Computed values

PBEsol gives intermetallic Ni₃Ga (space group Pm3̄m, #221) a volume of 11.0 Å³/atom.

AM05 predicts that Al₄P₃Sb (space group Amm2, #38) has a computed direct band gap of 0.482 eV.

PBE0 predicts that GaIn₃P₃Sb (space group R3m, #160) (-1.5% uniaxial strain along [1-100]) has a computed VBM–CBM gap of 1.30 eV.

PBEsol predicts that rubidium lithium zinc fluoride (RbLiZnF₆) (space group P312, #149) (remark: without LO-TO splitting) has a highest-frequency Γ mode without LO–TO splitting of 464 cm-1.

HSE06 gives intermetallic HfMnAu₄ (space group C2/m, #12) a volume of 17.9 Å³/atom.

PET-OMat-S (machine-learned potential) predicts that intermetallic Hf₆Nb₂CrIn₃ (space group Cmmm, #65) has a formation energy per atom of -0.10 eV/atom.

mTASK predicts that B7NAs6 (space group I-4m2) has a CBM effective mass of 0.30 mₑ.

r2SCAN gives Na2HfBr6 (space group C2/m) a formation energy per atom of -1.81 eV/atom.